reaction CuCl* → Cu* + Cl* on Al-terminated θ-CuAl2(001) precovered with 3.4 CH3CH(CH2)CH3 per nm², simulation cell of 1.46 nm² in the surface plane by harmonic transition-state theory on RPBE//rev-vdW-DF2 (remark: the surface itself rearranges; the layer rearranges into a higher form than its reference, and a lower one may exist; no saddle, as the path falls straight to the products) -> log₁₀ of the forward rate constant k_f (s⁻¹) at 200 °C 11.6, log₁₀ of the forward rate constant k_f (s⁻¹) at 300 °C 11.7, log₁₀ of the forward rate constant k_f (s⁻¹) at 400 °C 11.7, log10 of the reverse rate coefficient in s⁻¹ per surface site at 300 °C, for unit coverages of the reacting species 4.8, decadic logarithm of the reactive sticking coefficient at 300 °C in the absence of blocking by the layer 0.0
Al(N(CH3)2)2Br adsorbed on Al-terminated γ-TiAl(110) by RPBE//rev-vdW-DF2 (remark: the same calculation in rev-vdW-DF2 missed its lab check) -> adsorption energy E_ads (negative = bound) -1.40 eV, ΔE_form, energy zero set by solid Al and HBr, CH4, NH3 and H2 gases 1.80 eV